Ba2CaB2O6 in C2/m, (100) surface, 8.4 Å film; HSE06@PBE; electron affinity 0.96 eV
orthorhombic ordered Nb0.5Ta0.5Si(010) surface in Amm2, no. 38, 9.8 Å thin film; DFT-PBE; mean distance to the closest neighbouring atom 2.603 angstrom; slab thickness between the outermost nuclei 7.992 angstrom; shortest interatomic distance 2.556 angstrom
orthorhombic ZnBi(010) surface in Pbca, no. 61, 4.1 Å thin film; DFT-PBE; electron affinity 3.49 eV
cubic Li2CdPd in Fm-3m, no. 225, antimony dopant on a palladium site, 1 in every 8 substituted; revPBE (remark: doubtful: it includes the strain energy of another functional's geometry); substitutional energy 0.08 eV